Cs₂BaCd₂Se₄ in No. 12 (+3.6% uniaxial strain along [100], other dimensions held) was studied in BEEF-vdW, where its calculated E_gap equals 1.35 eV. SrAuZn₂Ge in No. 107 was studied in HISS, where its calculated E_gap equals 0.00 eV. Tl₄SiGe₃P₄ in No. 8 was studied in r2SCAN+SOC, where its calculated E_gap equals 0.00 eV. Within HSE06, Ca₃BiBrCl₂ in No. 123 is found to have a calculated E_gap of 2.56 eV.